Calculated properties

Pt₂PdNi₄ [R3m] was studied in r2SCAN, where its atomic volume equals 13 Å^3/atom.

The (010) facet of Cs₂Al₂P₂S [C2/m] (9.9 Å thick) was studied in r2SCAN+SOC, where its ionization energy equals 3.8 eV.

The (110) facet of MgMn₂Rh₃ [P4/mmm] (8.5 Å thick) was studied in PBEsol, where its magnetic moment per atom equals 1.3 μB per atom.

Within r2SCAN, Pd₁₂Ag₃Cu [P4/mmm] is found to have a lattice constant a of 3.926 Å and a lattice parameter c of 15.68 Å.

Cu_Cd (site 1 of 2) in Cd₂Zn₂Se₃Te [R3m] (1 of 8 replaced) was studied in LDA (remark: doubtful: the moment doesn't fit the electron count, so bands are partly filled on this k-mesh), where its net spin magnetisation per cell equals 0.540 μ_B and its highest spin moment of any atom equals 0.144 μ_B.

The (101̄0) facet of Hf₃Ir₂RhAl₃ [P6̄2m] (18.6 Å thick) was studied in MACE-MPA-0 (machine-learned potential), where its surface energy per unit area equals 2.0 J/m^2.

The (010) surface of Ba2SrReO6 [C2/m] (8.9 Å film) was studied in r2SCAN (remark: doubtful: the average over energy may be far from the value at the Fermi level itself, and can even change the other way), where its electronic density of states near the Fermi level (within about 0.2 eV) equals 0.492 states/eV per atom.

Neutral Crᵢ in AgCrTiS₄ [P2/m] (vs. pure elements, 28 atoms/cell) was studied in WC (remark: doubtful: it includes the strain energy of another functional's geometry), where its defect formation energy equals 0.2 eV.

Within r2SCAN, Nb_Ti (site 2 of 3) in SrPb₂Ti₃O₉ [Pm] (1 of 6 replaced) is found to have a theoretical widest DOS gap near the Fermi level EF of 2.424 eV and a theoretical energy of the lowest unoccupied state relative to the highest occupied state of 0.000 eV.

The (110) surface of MnAu2Ga [Fm-3m] (8.9 Å film) was studied in LDA, where its theoretical band gap equals 0.0 eV.

Ni_Mg (site 1 of 2) in Mg₂CoWO₆ [R3] (1 of 8 replaced) was studied in PBEsol+DMFT, where its largest long-lived d-shell local moment in the paramagnetic state equals 2.842 μ_B and its largest equal-time local magnetic moment of any d shell equals 2.873 μ_B.

Neutral V_Si (site 2 of 2) in TaTi₃Si₂Ge₂ [Pmm2] (vs. pure elements, 32 atoms/cell) was studied in vdW-DF2 (remark: doubtful: it includes the strain energy of another functional's geometry), where its defect formation energy equals 0.8 eV.